With DFT-r2SCAN, we obtain for NaSb3O4I2 (Amm2) a volume of 20.1 Å³/atom.